Calculated properties

formula  symmetry  system  functional  remark  defect formation enthalpy ΔH_f [eV]
AlGaO3  R3c  V_Ga^× defect, 40-atom supercell, elemental reference states  PET-OMat-S (machine-learned potential)  -  8.38
Zr4CuLiS8  I-4m2  V_S^× defect (next to 1 Cu and 3 Zr), 28-atom supercell, elemental reference states  DFT-PBEsol  doubtful: it includes the strain energy of another functional's geometry  4.00
AgMo2KC2  P-6m2  V_Mo^× defect, 24-atom supercell, elemental reference states  DFT (LDA)  doubtful: it includes the strain energy of another functional's geometry  2.77
ZrHfCN  R3m  C_N^× defect, 28-atom supercell, elemental reference states  DFT (LDA)  -  2.48
ScLuSi2O7  C2  V_O^× defect (site 2 of 4), 33-atom supercell, elemental reference states  SevenNet-0 (machine-learned potential)  -  6.60
SnPb4Te5  C2/m  Sn_Pb^× defect (site 1 of 2), 30-atom supercell, elemental reference states  DFT-PBEsol  -  0.20
rutile SnO2  -  V_Sn^× defect, 24-atom cell, Sn-rich growth conditions  DFT-r2SCAN  doubtful: it includes the strain energy of another functional's geometry  13.14
GaCuSSe  Cc  V_Se^× defect, biaxially strained by +0.75% in the (001) plane (tetragonal {001}), cell of 32 atoms, relative to the elemental phases  DFT-r2SCAN  -  2.68